Calculations on VHf2CN2 [Imm2] with rSCAN (remark: not the ground state; doubtful) yield a density of states within about 0.2 eV of the Fermi energy of 0.481 states/eV per atom.

Calculations on AlScBi2O6 [P4/mmm] with DFT (r2SCAN) yield a volume of 11.9 Å³/atom.

Calculations on delafossite silver aluminum oxide [R-3m] (uniaxially strained by -2.4% along [0001]) with DFT-PBEsol yield an average transverse strain of 0.522 %.

With PET-OMat-S+D3(BJ) (machine-learned potential), we obtain for ordered AlSe0.5S0.5 [P-6m2] a heat of formation of -0.77 eV/atom.

With DFT-PBEsol, we obtain for Ni5PdFeMn [Immm] (+1.2% isotropic strain within the (010) plane) a magnetic moment per atom of 1.22 μ_B/atom.

With DFT-PBEsol, we obtain for BiSrBa [I4/mmm] (-2% isotropic strain within the (001) plane) an E(ε) − E(0) of 3.064 meV atom⁻¹ and a half-trace of the in-plane stress tensor (compression negative) of -0.728 GPa.

Calculations on GeSi5 [Imm2] (uniaxially strained by +3% along [001]) with DFT-PBE yield a lowest q = 0 optical phonon frequency ν_opt (minus sign if imaginary) of 119.3 1/cm.

Calculations on VBaF7 [P21/m] with PBE+U yield a magnetic moment per atom of 0.00 μ_B/atom.

Calculations on YSc2InN4 [I4/mmm] with DFT-PBE yield a lowest q = 0 optical phonon frequency ν_opt (minus sign if imaginary) of 52.46 1/cm.

With DFT-PBEsol, we obtain for orthorhombic magnesium silicon nitride [Pna21] (shear strain of +1.2% between the [001] and [010] directions) a directionally averaged hole effective mass (harmonic mean) of 1.394 m₀, an E(ε) − E(0) of 0.584 meV atom⁻¹ and a shearing stress of 1.462 GPa.

With DFT-PBE, we obtain for NbZrO4 [P-4m2] a volume of 11.2 Å³/atom.

With r²SCAN+D3(BJ), we obtain for H4ScNF4 [I4/mcm] (remark: doubtful) an a-axis length of 5.464 Å and a cell length c of 13.28 Å.

With DFT-PBE, we obtain for CuNi2Co [P-6m2] a c-axis unscreened plasma energy of 5.941 eV, a (ρλ)_avg over directions of 6.013 10⁻¹⁶ Ω m², a ρλ perpendicular to the c-axis of 5.723 10⁻¹⁶ Ω m² and a ρλ along the c-axis of 6.690 10⁻¹⁶ Ω m².

Calculations on ZrHf2SiS8 [Pmm2] (under 4.5 GPa) with HSEsol yield a calculated band gap E_g of 0.98 eV.

Calculations on AlCuPt [P3m1] with EAM (force field) (remark: doubtful: it relaxed to a cell whose proportions differ from the given one's by over 8%) yield a C44 of 39.13 GPa, a Voigt-Reuss-Hill Poisson ratio ν_VRH of 0.359, a longitudinal sound speed in the polycrystalline material of 4.297 km/s, a transverse acoustic velocity v_T in polycrystalline form of 2.016 km/s and a Debye temperature from elastic wave velocities of 280.4 K.

With AM05, we obtain for ordered MgS0.75Te0.25 [P3m1] a directionally averaged hole effective mass (harmonic mean) of 0.472 m₀.

Calculations on lithium indium sulfide [P3m1] with DFT (LDA) yield a CBM effective mass of 0.16 m₀.

Calculations on In4AlAs5 [Cm] with DFT-PBEsol yield a volume of 27.1 Å³/atom.

With DFT-PBE, we obtain for Sn5MnTi5 [Immm] a heat of formation of -0.23 eV/atom.

Calculations on ordered Ti0.5Hf0.5WSi2 [Pmm2] with DFT (LDA) yield a volume of 15.0 Å³/atom.

Calculations on AlGaInSb3 [P3m1] (uniaxially strained by -1% along [1-100]) with PET-MAD-S 1.6+D3(BJ) (machine-learned potential) yield an E(ε) − E(0) of 0.658 meV atom⁻¹ and a stress along the uniaxial loading direction (positive for tension) of -0.669 GPa.

Calculations on zinc-blende gallium bismide (uniaxially strained by +1.6% along [001]) with PBEsol+D3(BJ) (remark: doubtful: the k-mesh, or the interpolation on it, may be too coarse) yield a density of states within about 0.2 eV of the Fermi energy of 0.087 states/eV per atom.

With DFT-PBE, we obtain for TbNdNi2Cd8 [Cmmm] a heat of formation of -0.21 eV/atom.

With SevenNet-0 (machine-learned potential), we obtain for AlInO3 [R3c] (+0.75% isotropic strain within the (0001) plane) a lowest q = 0 optical phonon frequency ν_opt (minus sign if imaginary) of 135.9 1/cm.

With DFT-PBEsol, we obtain for Mg2AsO5 [Pnnm] (-3% uniaxial strain along [010]) an a-axis length of 8.279 Å, a lattice parameter b of 8.137 Å, a cell length c of 6.198 Å, a theoretical density of 3.238 g/cm^3, a mean nearest-neighbor separation of 1.809 Å and a d_min(As–first shell) of 1.710 Å.

Calculations on BaTi3O6 [P4/mmm] (at 12 GPa) with DFT-PBE yield a calculated band gap E_g of 0.00 eV.

With DFT-PBEsol, we obtain for BiRuTi [P-62m] (under 2 GPa) a volume of 18.2 Å³/atom.

Calculations on B2 NiAl [Pm-3m] (in the unit cell of AlCu) with SCAN yield a density of states within about 0.2 eV of the Fermi energy of 0.435 states/eV per atom, a ⟨v_F⟩ of 7.191 10⁵ m/s and a highest spin magnetic moment among all atomic sites of 0.000 Bohr magnetons.

With DFT-PBE, we obtain for MoLaCsO5 [P4/nmm] (under 9 GPa) a calculated min. direct gap of 3.262 eV.

With HSE06@PBE, we obtain for ordered Sn0.25Ge0.75S0.25Se0.75 [Pm] (uniaxially strained by -1.5% along [001]) a calculated band gap E_g of 1.12 eV.

Calculations on ordered Si0.125Ge0.875 [Pmm2] (shear strain of +1.5% between the [100] and [010] directions) with DFT (LDA) yield a calculated min. direct gap of 0.558 eV.

With rev-vdW-DF2, we obtain for PtOTe [P3m1] (remark: doubtful) a density of states within about 0.2 eV of the Fermi energy of 0.101 states/eV per atom.